Calculated properties

Calculations on Zn_Si near the a-SiO₂/a-InGaZnO₄ interface (at a depth of 1.0 Å in amorphous SiO₂ from interface 1, 4-fold coordinated by O) with HISS (remark: one site in one model; shallow levels aren't counted; includes a wider rearrangement of the stack) yield a stable charge with the Fermi level at the VBM of amorphous InGaZnO4 of 2 e and a stable charge with the Fermi level at the CBM of amorphous InGaZnO4 of -2 e.